r2SCAN+SOC gives ordered Mg0.25Cd0.75Se (Pmm2, no. 25) a volume of 28.2 Å³ per atom.